r²SCAN gives an O atom (bonded to 3 In and 1 Ga; 3.82 Å from the defect) at interstitial H (charge +1; as a hydroxyl; nearest metals Zn at 2.5 Å, Zn at 2.6 Å, In at 2.7 Å, Zn at 2.9 Å and Zn at 3.0 Å) in melt-quenched amorphous InGaZnO4 (quench rate 3 K/ps) (remark: not checked against measurements; a learned potential made the glass; without the cell's charged background, about 0.2 eV higher per unit of positive charge; with the core hole its sign may differ) an initial-state ΔBE(O 1s) vs. the O mean in the defect-free film of 0.45 eV and an initial-state ΔBE(O 1s) vs. the same atom without the defect of 0.04 eV.